Calculated properties

formula  case  theory  result
SiO$_{2}$ with the CAN topology at 360 K and 8 bar  Cl2 alone  Ours   (PBE-D4)  heat of adsorption 45.1 kJ/mol; barrier through the crystal 0.434 RT; log10 of the Henry constant in mmol/(g bar) 2.72
AlPO$_{4}$ with the LAU topology at 380 K and 3 bar  Cl2 alone  VASP (PBE-TS)  heat of adsorption 45.4 kJ/mol; barrier through the crystal 2.70 RT
SiGeO$_{4}$ with the STF topology at 320 K and 2 bar  Cl2 alone  VASP (rev-vdW-DF2)  heat of adsorption 32.6 kJ/mol; barrier through the crystal 1.96 RT